Q: What does GGA-PBEsol give for Ag2NiSn (Pmn21)?
A: The a is 4.557 Å, the unit-cell parameter b is 4.826 Å, the lattice constant c is 5.862 Å, the crystallographic density D_x is 10.13 g/cm^3, the mean nearest-neighbour (NN) spacing is 2.745 Å and the separation of the closest pair of atoms is 2.738 Å.

Q: What does HSEsol give for In_Li (next to 4 Bi and 4 Li) in cubic BiLi3 (2.08% In) (remark: doubtful: the step to a band edge, which was taken from another method's bands, may not hold here)?
A: The calculated gap between the highest occupied and lowest unoccupied levels is 0.037 eV.